Task: estimate the r2SCAN meta-GGA result for an Alᵢ[0] center in AlSnTi₂ [#123] (relative to the pure elements, supercell of 32 atoms).
Answer: formation energy E_f 3.47 eV

Q: What does MS1 give for a neutral P vacancy (site 4 of 5) in In5GaP5Sb [Pmm2] (24-atom cell, from the pure elements) (remark: doubtful: it includes the strain energy of another functional's geometry)?
A: The formation energy E_f is 2.71 eV.

Task: estimate the OFR2 result for a Sc_Hf[0] center in C₄HfSc₂Ta [#10] (relative to the pure elements, supercell of 32 atoms) (remark: doubtful: it includes the strain energy of another functional's geometry).
Answer: formation energy E_f 1.50 eV

Task: estimate the PET-MAD-S 1.6 (machine-learned potential) result for a Hᵢ[0] center in Hf₃N₂Zr [#12] (relative to the pure elements, supercell of 36 atoms).
Answer: formation energy E_f -0.70 eV